First-principles data

## tavorite-type vanadium fluorophosphate, at 300 K
r2SCAN+U results
median speed of the phonons responsible for heat conduction along the hardest heat-flow direction: 2.1 km/s
median lifetime of heat-carrying phonons along the direction of lowest thermal conductivity: 6.9 ps

## Ni2Se4W (I-42m), at 300 K
r2SCAN+rVV10 results
median group velocity of heat-carrying phonons along the direction of highest thermal conductivity: 1.2 km/s
median relaxation time τ of the heat carriers in the direction of maximum thermal conductivity: 16 ps

## antimony trisulfide (Sb2S3) (C2/m), at 300 K
r2SCAN+rVV10 results
median group velocity of heat-carrying phonons along the direction of highest thermal conductivity: 1.9 km/s
median relaxation time τ of the heat carriers in the direction of maximum thermal conductivity: 6.0 ps

## ErKO2 (R-3m), at 300 K
r2SCAN meta-GGA results
median group velocity of heat-carrying phonons along the direction of highest thermal conductivity: 2.4 km/s
median relaxation time τ of the heat carriers in the direction of maximum thermal conductivity: 9.1 ps

## Au2O4Zn (I4_1/amd), at 600 K
r2SCAN meta-GGA results
median group velocity of heat-carrying phonons along the direction of highest thermal conductivity: 2.0 km/s
median relaxation time τ of the heat carriers in the direction of maximum thermal conductivity: 5.7 ps

## Ca2OSc2Si2 (I4/mmm), at 600 K
r2SCAN meta-GGA results
median speed of the phonons responsible for heat conduction along the hardest heat-flow direction: 2.7 km/s
median lifetime of heat-carrying phonons along the direction of lowest thermal conductivity: 8.5 ps

## Al2Ca2Se5 (P-3m1), at 600 K
r2SCAN+rVV10 results
median group velocity of heat-carrying phonons along the direction of highest thermal conductivity: 1.7 km/s
median relaxation time τ of the heat carriers in the direction of maximum thermal conductivity: 7.4 ps

## ilmenite-type lithium metaarsenate, at 600 K
r2SCAN meta-GGA results
median group velocity of heat-carrying phonons along the direction of highest thermal conductivity: 3.9 km/s
median relaxation time τ of the heat carriers in the direction of maximum thermal conductivity: 4.0 ps

## BiCdClO2 (P2_1/m), at 300 K
r2SCAN+rVV10 results
median speed of the phonons responsible for heat conduction along the hardest heat-flow direction: 1.2 km/s
median lifetime of heat-carrying phonons along the direction of lowest thermal conductivity: 17 ps

## SSc2Se2 (Immm), at 600 K
r2SCAN meta-GGA results
median group velocity of heat-carrying phonons along the direction of highest thermal conductivity: 2.2 km/s
median relaxation time τ of the heat carriers in the direction of maximum thermal conductivity: 5.8 ps

## KRbSb2Zn2 (P-3m1), at 300 K
r2SCAN+rVV10 results
median speed of the phonons responsible for heat conduction along the hardest heat-flow direction: 1.5 km/s
median lifetime of heat-carrying phonons along the direction of lowest thermal conductivity: 16 ps

## Se8Sn4Sr (R-3m), at 300 K
r2SCAN+rVV10 results
median speed of the phonons responsible for heat conduction along the hardest heat-flow direction: 1.0 km/s
median lifetime of heat-carrying phonons along the direction of lowest thermal conductivity: 16 ps